DFT results

compound  space group  case  functional  remark  total spin moment ms of the cell [μ_B]  largest local spin magnetic moment μ_spin [μ_B]
Mg2CdZnO4  Cm  neutral Zn vacancy, 32-atom cell  r2SCAN meta-GGA  -  2  0.451
Bi2TeI  R-3m  bromine substituting for tellurium (Br_Te), 25% Br  PBE+D4  doubtful  0.295  0.109
cadmium hafnate  R3c  neutral vacancy on the hafnium sublattice (V_Hf), 70-atom cell  DFT (PBEsol)  -  4  0.385
double perovskite barium magnesium tungstate  -  neutral hydrogen in an interstitial position (H_i), 30-atom cell  BLYP  doubtful  0.215  0.108
HfSiO4  Cmmm  P substituting for O (next to 1 Si), 25% P  DFT (PBEsol)  doubtful: the moment doesn't fit the electron count, so bands are partly filled on this k-mesh  0.860  0.322
Ga4Al2N3P3  P3m1  neutral N vacancy (site 1 of 3), 36-atom cell  DFT (PBEsol)  doubtful: the moment doesn't fit the electron count, so bands are partly filled on this k-mesh  0.657  0.049
Ga3As2Sb  Imm2  iron substituting for gallium (Fe_Ga) (next to 2 As and 2 Sb), 6.67% Fe  DFT (PBEsol)  doubtful: the moment doesn't fit the electron count, so bands are partly filled on this k-mesh  3.1  2.468
Al4P3As  R3m  Te substituting for P (site 2 of 3), 1 in 12  r2SCAN meta-GGA  doubtful: the moment doesn't fit the electron count, so bands are partly filled on this k-mesh  0.629  0.017
ordered Cd0.5Hg0.5Se  P-4m2  bismuth substituting for selenium (Bi_Se), 6.25% Bi  HSE06 hybrid DFT  -  3  0.468
aluminum nitride  -  germanium substituting for aluminum (Ge_Al) in a sheet, 1 in 16  WC  doubtful: the k-mesh, or the interpolation on it, may be too coarse  0.489  0.032
anatase hafnia  -  niobium substituting for hafnium (Nb_Hf), 1 in 10  revPBE  -  1  0.711
ordered Mg2Sn0.5Si0.5O4  F-43m  phosphorus substituting for oxygen (P_O) (next to 1 Si), 6.25% P  r2SCAN meta-GGA  -  1  0.373
indium(III) fluoride  R-3c  lead substituting for indium (Pb_In), 1 in 8  rVV10  -  1  0.305
Pb2TiSnO6  I4mm  fluorine substituting for oxygen (F_O) (next to 1 Sn), 16.7% F  DFT (PBE)  -  1  0.130
ordered In0.5Ga0.5Se0.75Te0.25  P3m1  lead substituting for indium (Pb_In) (site 1 of 2), 1 in 8  HSE06 hybrid DFT  doubtful  0.000  0.000
MnS  R-3m  neutral H interstitial, 28-atom cell  PBEsol+U  -  1  4.452